Compound; Space group; Functional; Real permittivity ε′ at 633 nm; Optical dielectric constant (imaginary part, 633 nm)
Sc2HfAs3; I4/mmm; r²SCAN; 8.0; 10